Relaxed structures from a DFT study of these cases:
- a Si dangling bond (backed by three O) with added F near the interface of SiO2 on Si(001) under 1.5% biaxial tension
- a Si dangling bond (backed by three O) near the interface of SiO2 on Si(001) under 1.5% biaxial tension

They can include metastable forms and reference structures, such as a clean host or a free molecule. Learned potentials proposed many of the starting structures, and made any amorphous part.

A periodic cell (FH6O69Si133, charge -1), relaxed in HSE06:
209
Lattice="11.0519 0 0 0 11.0519 0 0.5807 0.1501 29.684" pbc="T T T"
O 2.881 8.332 0.202
O 8.457 2.752 0.292
Si 1.343 1.298 0.65
Si 4.565 4.194 0.621
Si 1.706 7.247 0.636
Si 4.011 9.46 0.644
Si 9.354 9.273 0.735
Si 7.392 1.592 0.791
Si 9.57 3.84 0.848
Si 7.634 7.529 0.791
Si 2.929 5.518 1.806
Si 5.704 8.349 1.929
Si 2.868 0.031 1.956
Si 8.464 5.614 1.978
Si 0.128 8.354 1.995
Si 0.085 2.656 2.115
Si 5.791 2.814 2.061
Si 8.472 11.021 2.086
Si 4.322 6.884 3.234
Si 4.302 1.409 3.292
Si 1.551 4.155 3.251
Si 7.102 4.239 3.389
Si 9.885 6.901 3.358
Si 1.501 9.729 3.351
Si 6.983 9.727 3.376
Si 9.821 1.309 3.479
Si 2.916 2.791 4.636
Si 2.925 8.286 4.599
Si 8.425 8.3 4.649
Si 5.638 0.05 4.71
Si 8.45 2.791 4.709
Si 0.203 5.514 4.673
Si 5.658 5.564 4.687
Si 0.165 11.034 4.785
Si 1.546 1.416 6.034
Si 7.04 1.425 6.037
Si 9.855 4.15 6.03
Si 4.283 4.167 6.012
Si 1.563 6.919 5.998
Si 7.051 6.938 6.023
Si 4.265 9.674 6.002
Si 9.791 9.654 6.049
Si 8.442 5.532 7.342
Si 0.146 8.273 7.348
Si 0.156 2.77 7.39
Si 5.661 2.797 7.365
Si 2.916 5.545 7.371
Si 5.658 8.318 7.362
Si 2.901 11.06 7.357
Si 8.419 11.071 7.371
Si 4.279 1.405 8.684
Si 9.804 1.391 8.729
Si 1.535 4.155 8.718
Si 7.058 4.165 8.704
Si 4.29 6.932 8.725
Si 9.821 6.898 8.693
Si 1.504 9.675 8.692
Si 7.024 9.703 8.716
Si 5.633 0.05 10.043
Si 11.191 5.519 10.045
Si 8.418 8.281 10.006
Si 2.922 2.772 10.051
Si 8.412 2.778 10.072
Si 5.685 5.541 10.051
Si 2.881 8.315 10.055
Si 11.187 11.042 10.054
Si 1.541 1.376 11.378
Si 6.983 1.423 11.417
Si 4.311 4.157 11.398
Si 9.812 4.158 11.407
Si 1.517 6.89 11.388
Si 7.061 6.923 11.396
Si 9.775 9.643 11.359
Si 4.244 9.741 11.387
Si 11.217 2.751 12.689
Si 2.945 5.538 12.729
Si 11.126 8.227 12.697
Si 5.644 8.346 12.654
Si 8.345 11.009 12.657
Si 5.637 2.818 12.835
Si 8.434 5.539 12.77
Si 2.882 11.09 12.806
Si 9.754 1.338 13.894
Si 1.567 4.122 14.036
Si 4.318 7.004 14.032
Si 1.446 9.594 13.996
Si 6.974 9.667 14.066
Si 4.248 1.441 14.223
Si 7.056 4.223 14.176
Si 9.792 6.898 14.162
Si 11.009 10.908 15.229
Si 8.502 2.715 15.326
Si 11.256 5.463 15.388
Si 2.846 8.292 15.367
Si 8.327 8.292 15.448
Si 5.799 5.834 15.461
Si 5.659 11.063 15.476
Si 3.036 3.024 15.577
O 0.978 0.831 16.054
Si 10.246 3.701 16.565
Si 7.374 1.163 16.696
Si 4.222 4.701 16.661
Si 1.779 6.645 16.708
Si 4.096 9.758 16.697
Si 9.471 9.877 16.68
O 2.293 2.639 17.036
Si 6.971 7.207 17.049
Si 0.774 2.05 17.098
O 3.012 5.683 17.219
O 8.446 11.066 17.197
H 3.192 10.694 17.421
O 5.067 4.05 17.888
H 9.826 4.12 17.915
O 6.835 2.05 17.952
O 0.984 7.268 17.986
O 10.089 9.089 17.977
Si 5.469 8.643 18.187
O 11.3 1.393 18.472
Si 6.373 3.45 18.624
O 7.612 4.511 18.629
O 9.61 6.551 18.739
Si 10.691 7.776 18.729
Si 8.045 6.072 18.914
O 6.119 9.896 19.038
O 4.836 7.622 19.307
Si 11.036 1.246 20.059
O 5.889 3.136 20.109
O 11.118 8.257 20.206
O 9.452 1.156 20.435
O 4.823 0.75 20.476
O 7.761 6.296 20.5
Si 5.768 10.496 20.516
O 0.649 10.887 20.522
O 0.644 2.548 20.719
O 3.289 2.851 20.683
Si 4.78 2.303 20.941
Si 4.616 7.765 20.918
O 1.707 4.902 21.196
O 3.105 7.276 21.219
Si 11.065 9.548 21.189
O 7.164 10.932 21.176
O 4.944 9.32 21.287
Si 1.905 3.285 21.417
Si 8.702 0.191 21.53
O 9.505 9.835 21.507
O 5.619 6.841 21.765
Si 7.067 6.167 21.975
Si 2.392 6.085 22.073
O 5.239 2.51 22.462
O 6.918 4.63 22.468
O 0.828 9.236 22.537
O 2.003 2.83 22.949
O 3.552 5.344 22.898
O 8.79 0.866 22.972
O 1.325 6.736 23.084
O 7.883 7.014 23.083
Si 6.172 3.48 23.364
H 1.228 2.596 23.48
Si 0.701 8.098 23.685
O 10.203 7.851 23.976
O 7.193 2.531 24.142
Si 8.031 1.164 24.383
Si 3.942 5.155 24.442
Si 8.753 7.338 24.418
F 10.971 2.032 24.527
O 5.241 4.209 24.457
O 7.06 10.914 24.647
O 4.338 6.609 25.017
O 1.46 8.559 25.018
O 2.693 4.542 25.231
O 8.909 5.959 25.243
O 8.1 8.529 25.313
O 8.997 1.35 25.619
O 5.57 8.867 25.558
H 3 10.475 25.583
Si 6.981 9.657 25.661
Si 10.423 2.184 26.082
Si 4.741 7.629 26.189
Si 2.288 9.338 26.178
O 0.877 2.929 26.448
O 9.573 3.617 26.413
Si 2.207 3.74 26.547
Si 9.29 5.176 26.615
O 3.38 8.279 26.8
O 3.444 2.777 26.962
O 10.722 0.978 27.24
O 5.758 4.106 27.159
O 10.6 5.954 27.244
O 7.083 10.269 27.171
O 5.658 6.792 27.253
O 1.278 9.88 27.319
O 5.563 1.423 27.475
O 7.987 5.425 27.583
Si 4.862 2.863 27.688
O 2.027 4.899 27.684
Si 6.392 5.449 27.815
Si 11.325 10.864 28.139
Si 6.328 0.199 28.206
Si 0.721 5.598 28.307
O 10.207 9.898 28.864
H 7.937 7.431 29.043
O 5.248 10.343 29.024
O 1.332 6.894 29.082
O 7.38 0.892 29.221
O 4.623 3.19 29.267
O 11.065 4.581 29.341
O 1.06 0.396 29.442
H 2.579 2.393 29.426
O 6.076 5.379 29.423

A periodic cell (H6O69Si133), relaxed in r2SCAN:
208
Lattice="11.0519 0 0 0 11.0519 0 0.5807 0.1501 29.684" pbc="T T T"
O 2.851 8.324 0.154
O 8.432 2.751 0.273
Si 4.45 4.171 0.626
Si 1.693 7.218 0.594
Si 3.978 9.454 0.619
Si 1.31 1.296 0.702
Si 7.579 7.509 0.749
Si 9.292 9.256 0.703
Si 7.345 1.606 0.778
Si 9.532 3.832 0.88
Si 2.867 5.505 1.829
Si 0.087 8.332 1.936
Si 5.664 8.337 1.908
Si 2.862 0.029 1.956
Si 5.743 2.819 2.041
Si 8.418 5.612 1.971
Si 8.422 11.012 2.058
Si 0.042 2.65 2.15
Si 4.29 6.874 3.229
Si 4.284 1.404 3.297
Si 1.507 4.147 3.279
Si 9.856 6.896 3.341
Si 1.466 9.707 3.315
Si 7.06 4.233 3.38
Si 6.948 9.713 3.364
Si 9.773 1.282 3.479
Si 2.892 2.781 4.643
Si 2.892 8.278 4.589
Si 8.402 8.294 4.643
Si 5.618 0.04 4.711
Si 8.413 2.779 4.705
Si 0.163 5.515 4.682
Si 5.628 5.557 4.689
Si 0.137 11.01 4.77
Si 1.519 1.395 6.027
Si 7.017 1.413 6.045
Si 9.823 4.138 6.031
Si 4.262 4.157 6.019
Si 1.539 6.913 6.002
Si 7.031 6.929 6.021
Si 4.239 9.664 5.998
Si 9.771 9.639 6.052
Si 8.421 5.524 7.349
Si 5.643 2.788 7.375
Si 11.189 2.758 7.386
Si 2.897 5.538 7.376
Si 5.64 8.31 7.361
Si 11.181 8.265 7.358
Si 2.88 11.05 7.36
Si 8.405 11.062 7.378
Si 4.262 1.393 8.692
Si 9.795 1.38 8.738
Si 1.522 4.141 8.721
Si 7.045 4.155 8.716
Si 4.28 6.922 8.731
Si 9.809 6.885 8.702
Si 1.493 9.666 8.703
Si 7.011 9.691 8.721
Si 8.41 8.272 10.016
Si 2.913 2.764 10.063
Si 8.41 2.773 10.082
Si 5.678 5.535 10.066
Si 11.184 5.505 10.054
Si 2.879 8.309 10.065
Si 11.181 11.036 10.069
Si 5.624 11.093 10.052
Si 1.539 1.367 11.397
Si 6.982 1.415 11.422
Si 4.308 4.147 11.414
Si 9.814 4.147 11.427
Si 1.518 6.878 11.393
Si 7.061 6.913 11.414
Si 9.77 9.632 11.373
Si 4.246 9.729 11.404
Si 11.222 2.743 12.718
Si 2.946 5.533 12.745
Si 11.129 8.211 12.705
Si 5.654 8.341 12.678
Si 8.343 11.006 12.669
Si 5.648 2.811 12.849
Si 8.442 5.532 12.794
Si 2.887 11.083 12.825
Si 9.751 1.325 13.915
Si 1.45 9.574 14.002
Si 1.58 4.117 14.064
Si 4.331 6.991 14.05
Si 6.988 9.666 14.092
Si 4.269 1.433 14.238
Si 7.072 4.21 14.203
Si 9.812 6.886 14.188
Si 11.036 10.908 15.237
Si 8.519 2.705 15.368
Si 11.271 5.452 15.435
Si 2.854 8.282 15.377
Si 5.826 5.832 15.484
Si 8.376 8.313 15.467
Si 5.674 11.062 15.509
Si 3.086 3.032 15.585
O 1.047 0.872 15.968
Si 10.274 3.677 16.617
Si 7.391 1.157 16.741
Si 4.259 4.704 16.697
Si 1.809 6.639 16.733
Si 4.094 9.751 16.708
Si 9.516 9.894 16.725
Si 0.841 2.036 17.075
O 2.354 2.641 17.055
Si 7.01 7.22 17.05
O 3.042 5.679 17.261
O 8.471 11.066 17.254
H 3.196 10.675 17.461
O 5.082 4.047 17.945
O 6.859 2.041 18.012
H 9.87 4.058 17.987
O 1.037 7.282 18.022
O 10.123 9.105 18.036
Si 5.489 8.636 18.175
O 0.384 1.278 18.428
Si 6.402 3.454 18.662
O 7.637 4.523 18.667
O 9.657 6.537 18.732
Si 10.73 7.769 18.748
Si 8.082 6.089 18.911
O 6.119 9.909 19.029
O 4.881 7.605 19.311
Si 11.125 1.19 20.003
O 5.946 3.145 20.166
O 11.144 8.214 20.249
O 9.519 1.101 20.293
O 4.86 0.749 20.55
O 7.825 6.35 20.509
Si 5.795 10.486 20.516
O 0.715 10.852 20.561
O 0.709 2.514 20.668
O 3.363 2.857 20.783
Si 4.66 7.746 20.917
Si 4.859 2.304 21.011
O 1.716 4.892 21.211
O 3.136 7.276 21.222
Si 11.104 9.517 21.211
O 7.21 10.924 21.15
O 5.002 9.296 21.306
Si 8.755 0.196 21.418
Si 1.932 3.275 21.41
O 9.544 9.839 21.53
O 5.644 6.795 21.77
Si 7.12 6.174 21.966
Si 2.443 6.07 22.067
O 7.06 4.617 22.443
O 5.368 2.5 22.536
O 0.833 9.196 22.582
O 8.866 1.011 22.8
O 3.629 5.306 22.848
O 1.98 2.801 22.955
O 1.417 6.703 23.141
O 7.867 7.025 23.13
Si 6.308 3.514 23.383
H 1.203 2.809 23.518
Si 0.721 8.044 23.713
O 10.231 7.718 23.994
O 7.341 2.59 24.229
Si 8.246 1.245 24.266
O 5.399 4.329 24.442
Si 4.044 5.203 24.392
Si 8.761 7.292 24.455
O 7.396 10.966 24.69
O 4.301 6.696 24.962
O 1.407 8.55 25.073
O 9.525 1.513 25.23
O 2.815 4.498 25.153
O 8.86 5.891 25.287
O 8.174 8.507 25.38
H 2.889 10.576 25.441
O 5.651 8.938 25.468
Si 7.085 9.689 25.66
O 0.837 2.779 25.783
Si 4.744 7.742 26.112
Si 2.252 9.447 26.127
Si 10.416 2.286 26.333
Si 2.118 3.651 26.316
O 9.611 3.655 26.715
Si 9.163 5.228 26.735
O 3.419 8.46 26.732
O 3.242 2.678 26.958
O 5.472 4.162 27.123
O 5.59 6.863 27.204
O 7.079 10.339 27.156
O 1.243 10.056 27.255
O 5.462 1.448 27.442
O 1.64 4.727 27.41
O 10.387 6.083 27.405
O 10.69 1.187 27.506
O 7.789 5.353 27.58
Si 4.681 2.85 27.68
Si 6.191 5.467 27.793
Si 6.261 0.237 28.188
Si 11.304 10.901 28.227
Si 0.607 5.584 28.293
O 10.154 9.904 28.816
O 1.442 6.801 28.962
H 7.87 7.401 29.002
O 5.205 10.343 28.983
O 7.321 0.96 29.167
O 4.481 3.17 29.262
H 2.422 2.365 29.374
O 11.056 4.567 29.378
O 5.888 5.399 29.393
O 1.036 0.311 29.561
